First-principles data

r2SCAN+rVV10 predicts that 51.5Ta₂O₅–30.3SiO₂–18.2TeO₂ glass (mol%) (remark: a learned potential made the glass) has a density ρ of 6.170 g cm⁻³, a Young's modulus of 79.6 GPa, an average cation coordination number of 5.01, an average bond length d_avg of 1.893 Å and a ΔE_form of -2.79 eV atom⁻¹.